Calculated properties

Crystal  Case  Functional  Remark  ¹⁴N Fermi contact hyperfine constant [MHz]  Nitrogen-14 anisotropic hyperfine parameter (A∥ − a)/2 [MHz]  e²Qq/h (¹⁴N) [MHz]  Voronoi atomic spin population ρ [electrons]  Site-projected net spin of s character (PAW sphere) [electrons]  p-projected spin magnetization within the atom's PAW sphere [electrons]
aluminum nitride (AlN)  Ga_{Al}–H_{i} complex, charge 0, spin 1/2, about Cs symmetry, nucleus: N with 4 Al at 1.88 to 1.90 Å, 2.32 Å from the atom with the most spin  HSE06  this charge is never the stable one  8.63  3.12  -0.04  0.056  0.004  0.038